First-principles data

* AuBe5-type ZrNi5 in F-43m, neutral Ni vacancy (16-fold site), 24-atom cell, Zr-rich: GGA-PBE formation energy E_f 1.1 eV
* Mo2CSi(1 0 0) surface in No. 31, slab thickness = 6.0 Å: GGA-PBEsol surface energy σ 2.9 J/m^2